Within HISS, the carbon-vacancy pair (CO–VO) in β-gallium(III) oxide (C2/m) (O sites with 4 Ga ligands, mean bond length 2.01 Å, and 3 Ga ligands, mean bond length 1.87 Å, net spin moment 1 μB when the charge is -1 and 0 μB when it is -2, metastable geometry at charge -1) (remark: one charge is never the lowest (negative U); the host also self-traps holes; such values missed their lab check) is found to have a photon energy of vertical emission on hole capture at charge -2, if radiative of 2.56 eV and a vertical excitation energy from the VBM to the defect level, initial charge state -1 of 5.21 eV.